Simulation summary

| Compound | Symmetry | Functional | Remark | Mixing energy relative to CdHgSTe and CdMgSTe in the P3m1 structure [meV/atom] |
|---|---|---|---|---|
| Cd6MgHg5S6Te6 | P31m | WC | doubtful: it includes the strain energy of another functional's geometry | 16.66 |
| Cd2MgHgS2Te2 | #8 | DFT-PBEsol | - | -10.68 |